First-principles data

orthorhombic CaMnO3 (Cmcm) by r²SCAN+U shifted to the HSE06 gap → direct-transition absorption onset at α = 1 × 10⁴ cm⁻¹ 3.18 eV, calculated energy difference ΔE (absorption onset minus band gap) 0.46 eV, direct-transition absorption onset at α = 10 × 10⁴ cm⁻¹ 3.25 eV, α_dir(589 nm) 0.00 per μm, photovoltaic efficiency limit of a 0.5 μm film from direct optical transitions 2.7 %
rhombohedral Sr2AuO2Cl (R-3m) by r²SCAN shifted to the HSE06 gap → direct-transition absorption onset at α = 1 × 10⁴ cm⁻¹ 4.13 eV, calculated energy difference ΔE (absorption onset minus band gap) 0.23 eV, direct-transition absorption onset at α = 10 × 10⁴ cm⁻¹ 4.76 eV, α_dir(589 nm) 0.00 per μm, photovoltaic efficiency limit of a 0.5 μm film from direct optical transitions 0.0 %
SrBiGaO4 (Cmcm) by r²SCAN shifted to the HSE06 gap → direct-transition absorption onset at α = 1 × 10⁴ cm⁻¹ 3.80 eV, calculated energy difference ΔE (absorption onset minus band gap) 0.86 eV, direct-transition absorption onset at α = 10 × 10⁴ cm⁻¹ 3.85 eV, α_dir(589 nm) 0.00 per μm, photovoltaic efficiency limit of a 0.5 μm film from direct optical transitions 0.2 %
NH4Gd(C2O4)2·H2O (P2/c) by r²SCAN+rVV10 shifted to the HSE06 gap → direct-transition absorption onset at α = 1 × 10⁴ cm⁻¹ 5.41 eV, calculated energy difference ΔE (absorption onset minus band gap) 0.52 eV, direct-transition absorption onset at α = 10 × 10⁴ cm⁻¹ 6.09 eV, α_dir(589 nm) 0.00 per μm, photovoltaic efficiency limit of a 0.5 μm film from direct optical transitions 0.0 %